Calculated properties

When Nowotny–Juza LiMgAs is calculated with r²SCAN, the highest polar longitudinal optical phonon frequency is 347 1/cm.

We ran r2SCAN and r2SCAN+rVV10 on Ca4Bi2Te in I-42d and found that its highest polar longitudinal optical phonon frequency is 200 1/cm.

When Ba1 Hf1 S3 in No. 62 is calculated with r²SCAN, the highest polar longitudinal optical phonon frequency is 360 1/cm.

We ran r²SCAN on Cs1 H4 Li1 N2 in No. 180 and found that its highest polar longitudinal optical phonon frequency is 3488 1/cm.

We ran r2SCAN+U and HSE06 on Co1 Mg30 Ni1 O32 in No. 123 and found that its highest polar longitudinal optical phonon frequency is 714 1/cm.

We ran r2SCAN and r2SCAN+rVV10 on C5H9N2O8Tb in No. 20 and found that its highest polar longitudinal optical phonon frequency is 3483 1/cm.

We ran r²SCAN on olivine-type NaLuGeO4 and found that its highest polar longitudinal optical phonon frequency is 861 1/cm.

We ran PBEsol+U on O5 Si1 V2 in No. 70 and found that its highest polar longitudinal optical phonon frequency is 1027 1/cm.

When B3 La1 Mg1 O7 in No. 67 is calculated with r²SCAN, the highest polar longitudinal optical phonon frequency is 1357 1/cm.

When O9 P2 U2 in No. 64 is calculated with r2SCAN+U and HSE06, the highest polar longitudinal optical phonon frequency is 1250 1/cm.

When Al1 Nd1 O3 in No. 167 is calculated with r²SCAN, the highest polar longitudinal optical phonon frequency is 751 1/cm.

When Co1 Cs1 Ho1 Se3 in No. 63 is calculated with r2SCAN+rVV10 and PBEsol+U, the highest polar longitudinal optical phonon frequency is 255 1/cm.